Computed values

According to PET-OMat-S (machine-learned potential), cubic VMo in Fd-3m has a cell volume per atom of 14.6 Å3/atom.
According to r²SCAN, rhombohedral Cd3Hg2STe4 in R3m has a cell volume per atom of 33.3 Å3/atom.